Computed values

Ti2NbCN2 in I4/mmm, (001) surface, 12.8 Å film
functional: HSE12
calculated E_gap: 0.00 eV

Ta2PtAl3 in #194, (10-10) surface, 13.4 Å film
functional: PET-OMat-S (machine-learned potential)
surface formation energy: 1.84 J m⁻²

GaSb in #136, (001) surface, 4.3 Å film
functional: vdW-DF-cx
calculated E_gap: 1.33 eV
lab value: bulk GaSb (phase not stated): band gap 0.67 eV (near room temperature)

Ba2Pt5Ga4 in Fmmm, Si substituting for Ga, 1 in 12
functional: DFT-PBEsol
substitutional energy: -0.17 eV